Computed values

Compound, Symmetry, Theory, Volume [Å^3/atom]
ScB7N8, Amm2, rev-vdW-DF2, 9.1
Nb4Zr2C3N3, P3m1, MACE-MPA-0 (machine-learned potential), 11.5